r2SCAN+rVV10 predicts that RbBrF (No. 166) has a mass density of 3.28 g/cm³ and an E_coh per atom of 2.99 eV atom⁻¹.
vdW-DF-cx predicts that TlY₂Te₆ (No. 139) has a mass density of 6.86 g/cm³, a signed distance to the hull of all other phases (positive above) of 30 meV atom⁻¹ and an electronic density of states at the Fermi level N(EF) of 0.18 per eV per atom.
DFT (r2SCAN) predicts that ScAlCO (P3m1) has a mass density of 3.58 g/cm³, a signed distance to the hull of all other phases (positive above) of 11 meV atom⁻¹ and an E_coh per atom of 6.44 eV atom⁻¹.
DFT (r2SCAN) gives beta-Ge3N4 (P63/m) a mass density of 5.27 g/cm³, a signed distance to the hull of all other phases (positive above) of -155 meV atom⁻¹ and an E_coh per atom of 4.56 eV atom⁻¹. In the lab, Ge3N4 (rhombohedral, R-3) shows a density of 5.25 g/cm³ (pycnometry).
DFT (r2SCAN) predicts that PbBi₁₂O₂₀ sillenite has a mass density of 9.25 g/cm³, a signed distance to the hull of all other phases (positive above) of 7 meV atom⁻¹ and an E_coh per atom of 3.89 eV atom⁻¹.
DFT (r2SCAN) predicts that ZrSnO₄ (No. 30) has a mass density of 6.23 g/cm³, a signed distance to the hull of all other phases (positive above) of 44 meV atom⁻¹ and an E_coh per atom of 6.15 eV atom⁻¹.
r2SCAN+rVV10 gives cubic double perovskite Cs₂KInCl₆ a mass density of 3.28 g/cm³, a signed distance to the hull of all other phases (positive above) of -1 meV atom⁻¹ and an E_coh per atom of 3.36 eV atom⁻¹.
r2SCAN+U gives Ni₂MnGeO₆ (No. 146) a mass density of 5.92 g/cm³ and a signed distance to the hull of all other phases (positive above) of 16 meV atom⁻¹.
DFT (r2SCAN) gives nickelous hydroxide (Ni(OH)₂) (No. 8) a mass density of 4.14 g/cm³, a signed distance to the hull of all other phases (positive above) of -8 meV atom⁻¹ and an E_coh per atom of 4.10 eV atom⁻¹. In the lab, Ni(OH)2 (β, P-3m1) shows a density of 3.948 g/cm³.
r2SCAN+rVV10 predicts that lanthanum monobromide (LaBr) (No. 187) has a mass density of 6.27 g/cm³, an E_coh per atom of 4.40 eV atom⁻¹ and an electronic density of states at the Fermi level N(EF) of 0.468 per eV per atom.
r2SCAN+rVV10 gives CsPdBr3 (C2/m) a mass density of 4.30 g/cm³, a signed distance to the hull of all other phases (positive above) of 100 meV atom⁻¹ and an E_coh per atom of 2.95 eV atom⁻¹.
DFT (r2SCAN) gives ScRh₂In (No. 225) a mass density of 9.30 g/cm³, an E_coh per atom of 5.25 eV atom⁻¹ and an electronic density of states at the Fermi level N(EF) of 0.162 per eV per atom.
DFT (r2SCAN) predicts that TlCa6Cl13 (R-3) has a mass density of 2.40 g/cm³, a signed distance to the hull of all other phases (positive above) of 78 meV atom⁻¹ and an E_coh per atom of 4.09 eV atom⁻¹.
DFT (r2SCAN) gives Nb₄MoSb₄ (No. 87) a mass density of 8.29 g/cm³, a signed distance to the hull of all other phases (positive above) of 11 meV atom⁻¹, an E_coh per atom of 4.92 eV atom⁻¹ and an electronic density of states at the Fermi level N(EF) of 0.43 per eV per atom.
DFT (LDA) gives AlHSe (No. 156) a mass density of 3.00 g/cm³.
DFT (r2SCAN) predicts that Li₂CuBeP₂ (No. 115) has a mass density of 3.05 g/cm³, a signed distance to the hull of all other phases (positive above) of 34 meV atom⁻¹, an E_coh per atom of 3.48 eV atom⁻¹ and an electronic density of states at the Fermi level N(EF) of 0.17 per eV per atom.
optB86b-vdW predicts that BaAuSb (No. 194) has a mass density of 8.25 g/cm³, a signed distance to the hull of all other phases (positive above) of -115 meV atom⁻¹ and an electronic density of states at the Fermi level N(EF) of 0.04 per eV per atom.
r2SCAN+rVV10 gives Na2ZrCl6 (P21/c) a mass density of 2.65 g/cm³, a signed distance to the hull of all other phases (positive above) of -30 meV atom⁻¹ and an E_coh per atom of 3.98 eV atom⁻¹. When Na2ZrCl6 (P-3m1) is measured, the density is 2.43 g/cm³ (298 K).
DFT (r2SCAN) predicts that Sc₃PbC (No. 221) has a mass density of 6.24 g/cm³, a signed distance to the hull of all other phases (positive above) of -47 meV atom⁻¹ and an electronic density of states at the Fermi level N(EF) of 0.52 per eV per atom.
r2SCAN+rVV10 predicts that YGaI (No. 164) has a mass density of 5.53 g/cm³, an E_coh per atom of 4.17 eV atom⁻¹ and an electronic density of states at the Fermi level N(EF) of 0.209 per eV per atom.
DFT (r2SCAN) predicts that lead tetrafluoroberyllate (PbBeF₄) (No. 88) has a mass density of 6.33 g/cm³, a signed distance to the hull of all other phases (positive above) of 12 meV atom⁻¹ and an E_coh per atom of 4.74 eV atom⁻¹.
DFT (LDA) predicts that NbIrSn (No. 216) has a mass density of 11.65 g/cm³.
r2SCAN+rVV10 predicts that HfTiCl4 (Pmmn) has a mass density of 5.10 g/cm³, a signed distance to the hull of all other phases (positive above) of 14 meV atom⁻¹ and an E_coh per atom of 4.68 eV atom⁻¹.
DFT (r2SCAN) predicts that CsF₅ (No. 44) has a mass density of 3.53 g/cm³, a signed distance to the hull of all other phases (positive above) of 20 meV atom⁻¹ and an E_coh per atom of 1.89 eV atom⁻¹.